Calculated properties

α-GaPO4 in P3121, -1% biaxial strain in the (0001) plane | DFT-PBE | E_strain 0.911 meV atom⁻¹ | half-trace of the in-plane stress tensor (compression negative) -0.722 GPa
ScNbB4 in P6/mmm | DFT (LDA) | formation energy from the elements -0.98 eV atom⁻¹
Hf2ZrTi2N5 in Cm, +2.4% biaxial strain in the (010) plane, other dimensions held | DFT-PBE (remark: doubtful) | E_strain 22.77 meV atom⁻¹
PtAgCuAl in Pmmm, +2% biaxial strain parallel to (001) | DFT-PBE | density of states within about 0.2 eV of the Fermi energy 0.392 states/eV per atom | average vF 6.688 10⁵ m/s | E_strain 7.376 meV atom⁻¹ | half-trace of the in-plane stress tensor (compression negative) 3.788 GPa
GeZr2O6 in C2 | PBEsol0 | calculated bandgap 6.82 eV
SnSSe in P3m1, -2.4% biaxial strain parallel to (0001) | PBE0@PBE | calculated minimum direct band gap 2.115 eV
Li4CuCoO4 in P2/m, +1% (001) biaxial strain, out-of-plane dimension fixed | RPBE | total magnetic moment per atom 0.12 Bohr magnetons per atom
SnSrTi2O6 in P4mm | SevenNet-l3i5 (machine-learned potential) | softest optical mode frequency at q = 0 (negative if unstable) -77.45 1/cm
Sc3FeBC3 in Cm | DFT (LDA) | density of states within about 0.2 eV of the Fermi energy 0.542 states/eV per atom | spin polarization near the Fermi level -14.06 % | largest local magnetic moment (spin contribution) 0.976 μ_B
Hf3ZrO8 in Amm2, +1% uniaxial strain along [001] | DFT-PBEsol | a 3.557 angstrom | unit cell dimension b 7.112 angstrom | lattice parameter c 10.39 angstrom | ρ 9.536 g/cm3 | mean nearest-neighbor separation 2.057 angstrom | minimum first-shell distance around Zr 2.067 angstrom
ordered Sn0.4Si0.6C in Cm, under uniaxial strain of +2.4% in the [010] direction | DFT-PBE | atomic volume 12.8 Å³ per atom
Ba2TiSnO6 in Fm-3m, +2.25% biaxial strain in the (110) plane | rigid-ion Morse (force field) | E_strain 13.12 meV atom⁻¹ | half-trace of the in-plane stress tensor (compression negative) 6.730 GPa